TaSeS (No. 164) by r2SCAN+rVV10 => plasma frequency ωp 2.02 eV, square root of the mean-square Fermi velocity 2.67 ×10⁵ m/s, product of electrical resistivity ρ and carrier mean free path λ 35.9 ×10⁻¹⁶ Ω m², minimum plasma frequency 0.82 eV, maximum Drude plasma frequency 2.41 eV, product of bulk resistivity and mean free path (ρ0λ) along the optimal axis 25.4 ×10⁻¹⁶ Ω m²
Na3MgIn3I8 (R-3m) by r2SCAN+rVV10 => unsigned quadrupole coupling constant (QCC) of Mg 0.093 MHz, highest NQR transition frequency for Mg 0.028 MHz, Vzz(In) -2.12 ×10²¹ V/m², EFG asymmetry parameter η at the In site 0.67, unsigned quadrupole coupling constant (QCC) of In 39.6 MHz, highest NQR transition frequency for In 6.36 MHz